Simulation summary

With r2SCAN, we obtain for Sn incorporated on the Ga sublattice in GaB4P5 (#160) (1-in-4 replacement) an electronic DOS in a window of about ±0.4 eV centered on the Fermi energy of 0.136 states/eV per atom.

With PBEsol, we obtain for La2ScIr4Ga3 (#21) an electronic DOS in a window of about ±0.4 eV centered on the Fermi energy of 0.574 states/eV per atom.

With PBEsol, we obtain for SrNi6P2 (#123) an electronic DOS in a window of about ±0.4 eV centered on the Fermi energy of 1.144 states/eV per atom, a spin polarization near E_F of -4.57 % and a largest local spin magnetic moment μ_spin of 0.122 Bohr magnetons.

With HSE06, we obtain for La3Ir2 (#148) an electronic DOS in a window of about ±0.4 eV centered on the Fermi energy of 0.638 states/eV per atom.